PBE gives MnRu2Te in Fm-3m a net moment of 1.21 μB/atom.

r2SCAN+rVV10 predicts that CoMnSe2 in R3m has a net moment of 0.00 μB/atom.

r²SCAN gives Li<sub>3</sub>CrS<sub>2</sub> in No. 216 a net moment of 0.00 μB/atom.

r2SCAN+rVV10 gives TlAg3Te2 in C2/m a net moment of 0.00 μB/atom.

r2SCAN+rVV10 gives Co<sub>3</sub>Ni<sub>2</sub>Rh in No. 38 a net moment of 1.33 μB/atom.

r²SCAN predicts that CsRbI<sub>2</sub> in No. 123 has a net moment of 0.00 μB/atom.

r²SCAN predicts that α-LiIO<sub>3</sub> has a net moment of 0.00 μB/atom.

r2SCAN+U predicts that GaMo2O6 in Pc has a net moment of 0.00 μB/atom.

r²SCAN gives BaRh<sub>6</sub>P<sub>4</sub> in No. 139 a net moment of 0.00 μB/atom.

r2SCAN+rVV10 predicts that CsNbCl<sub>6</sub> in No. 166 has a net moment of 0.00 μB/atom.

r²SCAN predicts that Hf<sub>4</sub>GaP in No. 124 has a net moment of 0.00 μB/atom.

r²SCAN predicts that Pt<sub>2</sub>HfGa in No. 63 has a net moment of 0.00 μB/atom.